Calculated properties

With r²SCAN+rVV10 shifted to the HSE06 gap, we obtain for C10H10CdCl4N2 [C2/c] a refractive index in the long-wavelength limit of 1.87, a high-frequency dielectric constant of 3.50, a refractive index at a wavelength of 589 nm of 1.94, a long-wavelength Δn of 0.319, a birefringence at 589 nm of 0.364 and a Vd of 14.
With r²SCAN shifted to the HSE06 gap, we obtain for ordered K0.25Na0.75H [I4/mmm] a refractive index in the long-wavelength limit of 1.64, a high-frequency dielectric constant of 2.69, a refractive index at a wavelength of 589 nm of 1.69, a long-wavelength Δn of 0.012, a birefringence at 589 nm of 0.014 and a Vd of 18.